RPBE run on GB diffusion of N in the Σ5 (210)[001] symmetric tilt GB of fcc Au (remark: the same calculation in r2SCAN missed its lab check) finished: segregation energy referenced to the solute's lowest-energy site in bulk Au (negative values favor segregation) = -0.52 eV